Computed values

Compound & Space group & Functional & Remark & top zone-centre optical mode [cm-1] \\
\hline
orthorhombic RbSc2F7 & #65 & r²SCAN & without LO-TO splitting & 531 \\